## methylated amorphous SiO2 with 2.8 Si-CH3/nm² and 1.4 OH/nm² (model of SiOCH), reaction O-H* + SiH3(NiPr2) → O-SiH2(NiPr2)* + H2 (SiH3(NiPr2) = (diisopropylamino)silane), 1.45 nm² cell
rev-vdW-DF2//r2SCAN+rVV10 results
remark: not checked against measurements; one patch of a glass that a learned potential made; the slab may have a lower form
reaction energy from the separated reactants to the adsorbed products: -1.58 eV
reaction energy to the fully separated products, referenced to the separated reactants: -1.53 eV
reaction energy for desorption of the gaseous product: 0.05 eV